Simulation summary

C₇H₄BrNS (space group P2₁, monoclinic) by MS1 (remark: doubtful) => harmonic average of the effective mass of holes over crystal directions 5.121 m_e
tetragonal CaTiO₃ perovskite, -1.5% axial strain in the [001] direction by DFT-PBEsol => harmonic average of the effective mass of holes over crystal directions 1.960 m_e, strain energy 2.732 meV/atom, uniaxial stress (+ tensile, − compressive) -5.147 GPa
ZnSnSSe (space group P6₃mc, hexagonal), (0001) biaxial strain, ε = -0.5% by r2SCAN+rVV10 => harmonic average of the effective mass of holes over crystal directions 0.583 m_e, strain energy 0.434 meV/atom, mean in-plane stress σ∥ (positive = tensile) -0.459 GPa
Pb₂BiTaO₆ (space group C2/m, monoclinic), -3% biaxial strain in (100), no Poisson relaxation by rev-vdW-DF2 => harmonic average of the effective mass of holes over crystal directions 0.494 m_e, strain energy 27.45 meV/atom, mean in-plane stress σ∥ (positive = tensile) -10.47 GPa
PNO₂F₆ (space group C2/m, monoclinic), (001) biaxial strain, ε = +2% by BLYP+D3(BJ) (remark: doubtful) => harmonic average of the effective mass of holes over crystal directions 7.468 m_e
AgC₄N₃ (space group Ima2, orthorhombic) by MS1 => harmonic average of the effective mass of holes over crystal directions 2.677 m_e
SrGeF₆ (space group R3̄m, rhombohedral) by SOGGA => harmonic average of the effective mass of holes over crystal directions 2.772 m_e, arithmetic mean of the Voigt and Reuss shear moduli 22.74 GPa, polycrystalline Young's modulus (Hill) 60.95 GPa, elastic constant C11 85.02 GPa, elastic constant C12 56.90 GPa
C₆H₁₄O₅ (space group C2, monoclinic), under an applied pressure of 4.5 GPa by mBEEF => harmonic average of the effective mass of holes over crystal directions 1.979 m_e
PbGe3O8 (space group C2/m), -1.6% uniaxial strain along [010] by BLYP => harmonic average of the effective mass of holes over crystal directions 1.679 m_e
In₂NbVO₈ (space group P2, monoclinic), constrained to the In₂TaNbO₈ lattice by DFT (LDA) (remark: doubtful) => harmonic average of the effective mass of holes over crystal directions 1.336 m_e
Cu₂CaGeS₂Te₂ (space group P1, triclinic) by DFT-PBEsol => harmonic average of the effective mass of holes over crystal directions 0.330 m_e
Sr₂Sc₂O₅ (space group P4/mmm, tetragonal), -3% strain along the [100] axis, no transverse cell relaxation by DFT-HSE06 (remark: doubtful) => harmonic average of the effective mass of holes over crystal directions 1.103 m_e